Simulation summary

We ran r²SCAN on RhPt6Au (C2/m, monoclinic) and found that its electrons per atom (filled shells, Rh 4d) is 8.1, its band centre from the Fermi level (filled shells, Rh 4d) is -2.76 eV, its electrons per atom (filled shells, Pt 5d) is 8.9, its band centre from the Fermi level (filled shells, Pt 5d) is -3.31 eV, its electrons per atom (filled shells, Au 5d) is 9.6 and its band centre from the Fermi level (filled shells, Au 5d) is -4.54 eV.
We ran r2SCAN+U on Li2CoAlO4 (C2/m, monoclinic) and found that its electrons per atom (filled shells, Co 3d) is 7.2, its band centre from the valence band top (filled shells, Co 3d) is -1.77 eV, its electrons per atom (filled shells, Al 3p) is 0.6, its band centre from the valence band top (filled shells, Al 3p) is -4.31 eV, its electrons per atom (filled shells, O 2p) is 5.2 and its band centre from the valence band top (filled shells, O 2p) is -2.93 eV.
When PbTcO4I (C2/m, monoclinic) is calculated with r2SCAN+rVV10, the electrons per atom (filled shells, O 2p) is 4.7, the band centre from the valence band top (filled shells, O 2p) is -4.07 eV, the electrons per atom (filled shells, I 5p) is 5.3 and the band centre from the valence band top (filled shells, I 5p) is -1.23 eV.
We ran r²SCAN on LaMg2PtIn (I4mm, tetragonal) and found that its electrons per atom (filled shells, La 5d) is 2.1, its band centre from the Fermi level (filled shells, La 5d) is -2.34 eV, its electrons per atom (filled shells, La 4f) is 0.2, its band centre from the Fermi level (filled shells, La 4f) is -1.77 eV, its electrons per atom (filled shells, Pt 5d) is 9.2 and its band centre from the Fermi level (filled shells, Pt 5d) is -3.37 eV.
When Zn2TeO5 (C2/c, monoclinic) is calculated with r²SCAN, the electrons per atom (filled shells, O 2p) is 5.2 and the band centre from the valence band top (filled shells, O 2p) is -2.88 eV.
When BiP2O6 (Cmcm, orthorhombic) is calculated with r²SCAN, the electrons per atom (filled shells, Bi 6s) is 1.8, the band centre from the Fermi level (filled shells, Bi 6s) is -10.30 eV, the electrons per atom (filled shells, Bi 6p) is 1.7, the band centre from the Fermi level (filled shells, Bi 6p) is -4.28 eV, the electrons per atom (filled shells, P 3p) is 1.0 and the band centre from the Fermi level (filled shells, P 3p) is -7.65 eV.
When Ta2NbSe4S2 (P3m1, trigonal) is calculated with r2SCAN+rVV10, the electrons per atom (filled shells, Ta 5d) is 3.9, the electrons per atom (filled shells, Nb 4d) is 3.9, the electrons per atom (filled shells, Se 4p) is 4.3, the band centre from the Fermi level (filled shells, Se 4p) is -3.12 eV, the electrons per atom (filled shells, S 3p) is 4.4 and the band centre from the Fermi level (filled shells, S 3p) is -3.20 eV.
We ran r2SCAN+U on Ba3CaNp2O9 (C2) and found that its electrons per atom (filled shells, Ba 5p) is 5.9, its band centre from the valence band top (filled shells, Ba 5p) is -12.32 eV, its electrons per atom (filled shells, Np 6d) is 1.6, its band centre from the valence band top (filled shells, Np 6d) is -4.02 eV, its electrons per atom (filled shells, Np 5f) is 3.6 and its band centre from the valence band top (filled shells, Np 5f) is -1.76 eV.
We ran r²SCAN on Rb3Na(CO3)2 (P-3m1) and found that its electrons per atom (filled shells, Rb 4p) is 6.0, its band centre from the valence band top (filled shells, Rb 4p) is -9.66 eV, its electrons per atom (filled shells, C 2p) is 1.4, its band centre from the valence band top (filled shells, C 2p) is -5.73 eV, its electrons per atom (filled shells, O 2p) is 4.9 and its band centre from the valence band top (filled shells, O 2p) is -2.90 eV.
When C18H12N2NiS2 (P21/c) is calculated with r2SCAN+rVV10, the electrons per atom (filled shells, C 2p) is 2.6, the band centre from the valence band top (filled shells, C 2p) is -6.13 eV, the electrons per atom (filled shells, S 3p) is 4.4 and the band centre from the valence band top (filled shells, S 3p) is -3.18 eV.
We ran r²SCAN on Ba2CuWO6 (I4/mmm, tetragonal) and found that its electrons per atom (filled shells, Ba 5p) is 5.9, its band centre from the valence band top (filled shells, Ba 5p) is -10.88 eV, its electrons per atom (filled shells, Cu 3d) is 9.2, its band centre from the valence band top (filled shells, Cu 3d) is -2.08 eV, its electrons per atom (filled shells, W 5d) is 3.1 and its band centre from the valence band top (filled shells, W 5d) is -4.60 eV.
We ran r2SCAN+rVV10 on C18H30CdN4O6S2 (P-1, triclinic) and found that its electrons per atom (filled shells, C 2p) is 2.9, its band centre from the valence band top (filled shells, C 2p) is -5.04 eV, its electrons per atom (filled shells, O 2p) is 4.9, its band centre from the valence band top (filled shells, O 2p) is -3.31 eV, its electrons per atom (filled shells, S 3p) is 1.5 and its band centre from the valence band top (filled shells, S 3p) is -6.99 eV.